Within PET-OMat-S (machine-learned potential), MgCdS2 in P4/mmm (at 12 GPa) is found to have a mean atomic volume of 17.2 Å³ per atom. Within TM, RuCrTi2 in Fm-3m is found to have a mean atomic volume of 14.3 Å³ per atom. Within PBEsol, SnLa2SrO6 in R3 (ordered R3 structure with 67% unlike-atom pairs) (remark: doubtful: a label or description may not fit the structure that was computed) is found to have a mean atomic volume of 15.4 Å³ per atom. Within PBEsol, PbZr3C in Cmcm (+1.6% equibiaxial strain in (010)) is found to have a mean atomic volume of 19.2 Å³ per atom.